Calculated properties

r²SCAN+rVV10 run on α-Al2O3(0001), hydroxylated, 15.3 bridging OH groups/nm², reaction O-AlEt2* + O3 → O-AlEt(CH2CH2-OOOH)* (oxidant's insertion; following O-H* + AlEt3 → O-AlEt2* + C2H6; the grafted Al is bonded to one O and one OH of the surface), in-plane supercell area 1.37 nm² finished: formed C-O bond length in the final state (FS) = 1.46 angstrom, formed H-O bond length in the final state (FS) = 0.97 angstrom
binary-encounter-Bethe (BEB) theory on G0W0 levels//ωB97X-D3(BJ) run on gaseous Cu(hfac)(vtms), name: (hexafluoroacetylacetonato)(vinyltrimethylsilane)copper (remark: not checked against measurements) finished: maximum total ionisation cross section by electron impact = 38.1 Å², E(σ_max) for electron-impact ionization = 96 eV